{"compound": "trigonal NbMo3Se4Te4", "space_group": "P3m1", "method": "HISS", "D(E) averaged from about 0.4 eV below to about 0.4 eV above EF [states/eV per atom]": 0.244}
{"compound": "Y2MnCuC", "space_group": "P4/mmm", "system": "neutral Cu vacancy, 30-atom cell", "method": "r2SCAN meta-GGA", "remark": "not the ground state", "D(E) averaged from about 0.4 eV below to about 0.4 eV above EF [states/eV per atom]": 0.560, "spin polarization near EF [%]": -15.65, "total spin magnetic moment of the cell [Bohr magnetons]": 16.33, "max. atomic spin moment ms [Bohr magnetons]": 3.105}
{"compound": "tetragonal Fe-Co-Ni compound Fe3CoNi12", "space_group": "P4/mmm", "system": "Cu(Ni) (site 1 of 5), dopant: Cu, 4.17%", "method": "DFT (PBEsol)", "D(E) averaged from about 0.4 eV below to about 0.4 eV above EF [states/eV per atom]": 1.021, "spin polarization near EF [%]": -65.72, "total spin magnetic moment of the cell [Bohr magnetons]": 35.41, "max. atomic spin moment ms [Bohr magnetons]": 2.869}
{"compound": "CaGe2P2", "space_group": "R-3m", "method": "r2SCAN meta-GGA", "D(E) averaged from about 0.4 eV below to about 0.4 eV above EF [states/eV per atom]": 0.099}
{"compound": "antiperovskite Ni3ZnN", "system": "O(N), site fraction 1/8", "method": "DFT-LDA", "D(E) averaged from about 0.4 eV below to about 0.4 eV above EF [states/eV per atom]": 0.739}
{"compound": "cubic Ti-Sn-Pb compound Ti6SnPb", "space_group": "F4_132", "method": "DFT-LDA", "D(E) averaged from about 0.4 eV below to about 0.4 eV above EF [states/eV per atom]": 1.449}
{"compound": "ikunolite (Bi4S3)", "space_group": "R-3m", "system": "neutral S vacancy (6-fold site), 28-atom cell", "method": "HSE06+D3(BJ)", "D(E) averaged from about 0.4 eV below to about 0.4 eV above EF [states/eV per atom]": 0.214}
{"compound": "monoclinic Ni-Pt compound NiPt", "space_group": "P2/m", "system": "neutral V(Pt) (site 2 of 3), periodic cell with 36 atoms", "method": "r2SCAN meta-GGA", "D(E) averaged from about 0.4 eV below to about 0.4 eV above EF [states/eV per atom]": 0.948, "spin polarization near EF [%]": -52.47, "total spin magnetic moment of the cell [Bohr magnetons]": 21.07, "max. atomic spin moment ms [Bohr magnetons]": 1.016}
{"compound": "orthorhombic NbGeTe4", "space_group": "Cmc2_1", "method": "r2SCAN+D3(BJ)", "D(E) averaged from about 0.4 eV below to about 0.4 eV above EF [states/eV per atom]": 0.410}
{"compound": "hexagonal Au-In compound AuIn", "space_group": "P6_3/mmc", "system": "Hg(In), site fraction 1/16", "method": "r2SCAN meta-GGA", "D(E) averaged from about 0.4 eV below to about 0.4 eV above EF [states/eV per atom]": 0.405}
{"compound": "hexagonal Ba6Zn6Ge3Sn2Si", "space_group": "P-62m", "method": "r2SCAN meta-GGA", "D(E) averaged from about 0.4 eV below to about 0.4 eV above EF [states/eV per atom]": 0.295, "alloy formation enthalpy from the P-6m2 parent compounds Ba2Zn2GeSn and Ba2Zn2GeSi [meV per atom]": -3.768}
{"compound": "trigonal Hf6InGaN (hafnium indium gallium nitride)", "space_group": "P3m1", "method": "HSE06 hybrid DFT", "D(E) averaged from about 0.4 eV below to about 0.4 eV above EF [states/eV per atom]": 0.593}
{"compound": "Mn7Co", "space_group": "Fm-3m", "method": "DFT (PBEsol)", "D(E) averaged from about 0.4 eV below to about 0.4 eV above EF [states/eV per atom]": 1.391}
{"compound": "tetragonal Mo-Ir-Al compound MoIr5Al4", "space_group": "P4/mmm", "system": "neutral V(Ir) (site 3 of 3), periodic cell with 40 atoms", "method": "HSE03", "D(E) averaged from about 0.4 eV below to about 0.4 eV above EF [states/eV per atom]": 0.189}
{"compound": "tetragonal MgLa2Cu4Si3 (magnesium lanthanum copper silicide)", "space_group": "P-4m2", "system": "Hg(Mg), site fraction 1/4", "method": "r2SCAN+SOC", "D(E) averaged from about 0.4 eV below to about 0.4 eV above EF [states/eV per atom]": 0.413}
{"compound": "tetragonal Fe-Rh-Pt compound FeRh2Pt9", "space_group": "P4/mmm", "method": "DFT (PBEsol)", "D(E) averaged from about 0.4 eV below to about 0.4 eV above EF [states/eV per atom]": 1.327, "spin polarization near EF [%]": -4.66, "max. atomic spin moment ms [Bohr magnetons]": 3.258}
{"compound": "monoclinic YSc5S6 (yttrium scandium sulfide)", "space_group": "C2/m", "method": "r2SCAN meta-GGA", "D(E) averaged from about 0.4 eV below to about 0.4 eV above EF [states/eV per atom]": 0.522}
{"compound": "hexagonal Zr2MoB6 (zirconium molybdenum boride)", "space_group": "P6/mmm", "system": "neutral B(i), periodic cell with 27 atoms", "method": "HSE06 hybrid DFT", "D(E) averaged from about 0.4 eV below to about 0.4 eV above EF [states/eV per atom]": 0.289}
{"compound": "kingstonite (Rh3S4)", "system": "neutral V(S) (site 1 of 4), periodic cell with 42 atoms", "method": "vdW-DF-C09", "D(E) averaged from about 0.4 eV below to about 0.4 eV above EF [states/eV per atom]": 0.321}
{"compound": "monoclinic La2Zn2SiGe", "space_group": "C2/m", "method": "r2SCAN meta-GGA", "D(E) averaged from about 0.4 eV below to about 0.4 eV above EF [states/eV per atom]": 0.555, "modulus of rigidity (Hill average) [GPa]": 60.32, "VRH Young's modulus [GPa]": 144.4, "alloy formation enthalpy from the P63/mmc parent compounds LaZnSi and LaZnGe [meV per atom]": -0.829, "Poisson's ratio (Voigt–Reuss–Hill average)": 0.197, "longitudinal acoustic velocity (polycrystalline average) [km/s]": 5.088}
{"compound": "purple plague (AuAl2)", "space_group": "Fm-3m", "system": "Ga(Al), site fraction 1/16", "method": "rSCAN", "D(E) averaged from about 0.4 eV below to about 0.4 eV above EF [states/eV per atom]": 0.283}
{"compound": "tetragonal Ti-Nb-Sn compound TiNb2Sn", "space_group": "P4_2/mmc", "method": "HSE06 hybrid DFT", "D(E) averaged from about 0.4 eV below to about 0.4 eV above EF [states/eV per atom]": 0.869}
{"compound": "hexagonal MgRu6As4 (magnesium ruthenium arsenide)", "space_group": "P-6m2", "system": "Fe(Ru) (4-fold site), site fraction 1/18", "method": "HSE06 hybrid DFT", "D(E) averaged from about 0.4 eV below to about 0.4 eV above EF [states/eV per atom]": 0.373}
{"compound": "tetragonal Ba-Mg-Ag-In compound BaMg2AgIn", "space_group": "I4mm", "system": "Zn(Ag), dopant: Zn, 11.1%", "method": "r2SCAN+D3(BJ)", "D(E) averaged from about 0.4 eV below to about 0.4 eV above EF [states/eV per atom]": 0.639}